First-principles data

PBE+D3(BJ) run on BiSbSeTe2 (C2/m), sheet, 1 layer finished: heat of formation = -0.16 eV per atom
DFT (PBEsol) run on ScCu2InO4 (C2/m), (010) surface, 4.9 Å film finished: EA = 3.68 eV